First-principles data

## Ga2Al3N3P2 (R3m), Ge on the Al site (next to 1 N), site fraction 1/12
DFT-r2SCAN results
lattice parameter a: 3.404 Å
lattice constant c: 42.66 Å
d_avg (doped site to nearest atom): 1.958 Å
relative change in volume per atom: 0.394 %

## Na2CN2 (disodium cyanamide) (C2/m), (100) slab, thickness t = 14.2 Å
DFT-PBEsol results
surface energy σ: 0.6 J/m2

## MgCN2 (magnesium cyanamide) (R-3m), (10-10) slab, thickness t = 6.6 Å
DFT (LDA) results
E_vac − EF: 4.9 eV

## Ir2CoPt (R3m)
DFT-HSE06 results
remark: doubtful: it includes the strain energy of another functional's geometry
heat of formation: -0.1 eV per atom